Calculated properties

r2SCAN meta-GGA run on orthorhombic BaHg2InTe4 (space group P222) finished: net magnetization = 0.00 μB/atom
DFT (PBE) run on Ca2Co15Ni2 (space group R-3m) finished: net magnetization = 1.33 μB/atom
r2SCAN meta-GGA run on NbRe2Al (space group Fm-3m) finished: net magnetization = 0.00 μB/atom
r2SCAN meta-GGA run on orthorhombic YPtCd2 (space group Cmcm) finished: net magnetization = 0.00 μB/atom
r2SCAN meta-GGA run on Dion–Jacobson RbNdTa2O7 (space group P4/mmm) (remark: 4f moments left out) finished: net magnetization = 0.00 μB/atom
DFT (PBE) run on monoclinic KSmPdO3 (space group C2/m) (remark: 4f moments left out) finished: net magnetization = 0.00 μB/atom
r2SCAN meta-GGA run on hexagonal AuTl (space group P6/mmm) finished: net magnetization = 0.00 μB/atom
DFT (PBE) run on tetragonal La2MgGe2 (space group P4/mbm) finished: net magnetization = 0.00 μB/atom
r2SCAN meta-GGA run on monoclinic IrOsSbTe3 (space group P21) finished: net magnetization = 0.00 μB/atom
DFT-LDA run on orthorhombic YBiSe3 (space group Pnma) finished: net magnetization = 0.00 μB/atom
DFT (PBE) run on CaGd2 (space group Fd-3m) finished: net magnetization = 0.00 μB/atom
r2SCAN+rVV10 run on monoclinic SnVF8 (space group C2/m) finished: net magnetization = 0.00 μB/atom
r2SCAN meta-GGA run on orthorhombic ZrAg (space group Cmcm) finished: net magnetization = 0.16 μB/atom
r2SCAN meta-GGA run on tetragonal LaMnCoSi2 (space group I-4m2) finished: net magnetization = 0.00 μB/atom
r2SCAN meta-GGA run on trigonal Rb2ScReO6 (space group P-31c) finished: net magnetization = 0.00 μB/atom
r2SCAN meta-GGA run on tetragonal SrAc2Sc2O7 (space group I4mm) finished: net magnetization = 0.00 μB/atom